1. HgTl$_2$SnBr$_4$ [C2/m, No. 12]: PBEsol mean distance from Tl to its 8 nearest neighbours 3.317 Å
2. Rb2TlCO3F [P21/m, #11]: HSE06 mean distance from Tl to its 8 nearest neighbours 2.982 Å, mean distance from Rb to its 8 nearest neighbours 3.062 Å